DFT results

When the (110) facet of B19 IrW (film thickness 5.9 Å) is calculated with PBEsol, the work function Φ is 4.7 eV.

When the (100) facet of Fe8Co2Si (iron cobalt silicide) (space group C2/m) (film thickness 20.6 Å) is calculated with HISS, the work function Φ is 4.2 eV.

When a (110) film of YAuAgIn (about 10 Å thick) is calculated with vdW-DF-C09, the work function Φ is 3.7 eV.

When an atomically thin sheet of ordered HfSe0.5Te1.5 (space group Pm) (3 monolayers) is calculated with vdW-DF3-opt2, the work function Φ is 5.0 eV.

When the (100) surface of PtCu3 (space group I4/mmm) (5.6 Å film) is calculated with PBEsol, the work function Φ is 5.1 eV.

When the (001) facet of CoCu2Al4 intermetallic (space group C2/m) (film thickness 8.0 Å) is calculated with r²SCAN+rVV10, the work function Φ is 4.1 eV.

When the (110) facet of CaZnSn intermetallic (space group F-43m) (film thickness 11.7 Å) is calculated with r²SCAN+D3(BJ)-ATM, the work function Φ is 3.6 eV.

We ran PBEsol on the (110) facet of VMnFeGa intermetallic (space group F-43m) (film thickness 8.0 Å) (remark: doubtful) and found that its work function Φ is 4.8 eV.

We ran HSE06 on the (100) facet of RuNiCuAl2 intermetallic (space group I4mm) (film thickness 5.9 Å) and found that its work function Φ is 4.1 eV.

When a bismuth substitutional on selenium (Bi_{Se}) (site 2 of 3) in a sheet of NiTa2Se6 (nickel tantalum selenide) (1 out of 18) is calculated with HSE06 (remark: doubtful), the work function Φ is 5.1 eV.

We ran WC on the (100) facet of Sc5SnTe5 (scandium tin telluride) (space group C2/m) (film thickness 12.2 Å) and found that its work function Φ is 3.7 eV.

We ran PBEsol on the (10-11) facet of Au4InGa2 intermetallic (space group R-3m) (film thickness 10.9 Å) and found that its work function Φ is 4.5 eV.

We ran optB88-vdW on the (0001) facet of D019 Ir3Mo (film thickness 6.6 Å) and found that its work function Φ is 5.1 eV.

We ran N12 on a bismuth substitutional on germanium (Bi_{Ge}) in a sheet of AlGeTe3 (1 out of 4) and found that its work function Φ is 4.9 eV.

We ran PBEsol on the (001) facet of Ca3FeN3 (calcium iron nitride) (space group Cmcm) (film thickness 12.4 Å) and found that its work function Φ is 2.9 eV.

We ran LDA on the (10-10) facet of Cu2Si (copper silicide) (space group P-62m) (film thickness 15.9 Å) and found that its work function Φ is 5.0 eV.

When the (100) facet of MgLaIrGe2 (magnesium lanthanum iridium germanide) (space group I-4m2) (film thickness 12.5 Å) is calculated with HSE06, the work function Φ is 3.6 eV.

We ran PBEsol on the (10-11) facet of Pd2AuBi4 intermetallic (space group R-3m) (film thickness 7.8 Å) and found that its work function Φ is 4.2 eV.

When the (100) facet of Ca2Pd2Bi intermetallic (space group P4/mbm) (film thickness 3.9 Å) is calculated with r2SCAN, the work function Φ is 2.9 eV.

We ran HSE06 on the (0001) facet of Zn2Al3 intermetallic (space group P-3m1) (film thickness 11.5 Å) and found that its work function Φ is 3.9 eV.

We ran PBEsol on the (10-10) facet of MgZn2-type TiZn2 (film thickness 8.6 Å) and found that its work function Φ is 4.1 eV.

When the (110) facet of Ti2FeCoSb2 (titanium iron cobalt antimonide) (space group I-42d) (film thickness 8.3 Å) is calculated with WC (remark: doubtful), the work function Φ is 4.0 eV.

When a (010) thin film of Sr3PdCu intermetallic (~8 Å thick, indexed on the ordered crystal's axes) is calculated with r2SCAN, the work function Φ is 2.6 eV.

We ran PBEsol+D3 on the (110) surface of CuGaGe (space group F-43m) (10.2 Å film) and found that its work function Φ is 4.6 eV.

We ran vdW-DF3-opt2 on the (010) facet of Co2Ge2La2N (space group C2/m) (film thickness 3.9 Å) and found that its work function Φ is 3.8 eV.

When an arsenic substitutional on tellurium (As_{Te}) (site 5 of 6) in a sheet of Bi2GaSbTe6 (1 out of 12) is calculated with r²SCAN+SOC, the work function Φ is 5.2 eV.

When the (10-10) surface of Mg3Y3Cu2Ga (space group P-62m) (19.3 Å film) is calculated with PBEsol, the work function Φ is 3.2 eV.

We ran HSE06 on the (10-10) facet of Pd2Ag7 intermetallic (space group P-31m) (film thickness 12.8 Å) and found that its work function Φ is 4.3 eV.

When the (110) facet of BaPt2Sb2 (barium platinum antimonide) (space group C2/m) (film thickness 4.8 Å) is calculated with HSE06, the work function Φ is 3.2 eV.

We ran r²SCAN+D3(BJ) on a sheet of NbMoS4 (space group Cm) (1 layer) and found that its work function Φ is 6.2 eV.

When the (110) surface of MgZr2Ti (space group P4/mmm) (4.3 Å film) is calculated with PBEsol, the work function Φ is 3.6 eV.

When the (010) facet of Au6In3Sb2 (gold indium antimonide) (space group P21/c) (film thickness 11.3 Å) is calculated with PBEsol, the work function Φ is 4.4 eV.